Compound & Symmetry & Case & Functional & Result \\
\hline
Al$_2$GaB$_2$N$_5$ & #44 & - & hybrid DFT (HSE06) & cell length a 2.865 angstrom; cell parameter along the b axis 14.24 angstrom; lattice parameter c 4.199 angstrom; crystallographic density D$_x$ 4.176 g/cm^3; nearest-neighbor distance averaged over all atoms 1.687 angstrom; minimum distance between any two atoms 1.575 angstrom \\
VSiC$_2$ & #156 & $\mathrm{P_{Si}}$ center (site 2 of 3), site fraction 1/12 & DFT (r2SCAN) & cell length a 3.099 angstrom; lattice parameter c 15.68 angstrom; average distance from the dopant site to its 4 nearest neighbors 1.833 angstrom; ΔV/V (per-atom volumes) -0.330 % \\
HfCoF$_6$ & #225 & $\mathrm{Cr_{Co}}$ center, site fraction 1/4 & DFT (r2SCAN) & cell length a 8.046 angstrom; ΔV/V (per-atom volumes) 0.694 % \\
Ga$_2$Ti$_6$As & #189 & - & DFT (r2SCAN) & cell length a 7.022 angstrom; lattice parameter c 3.450 angstrom \\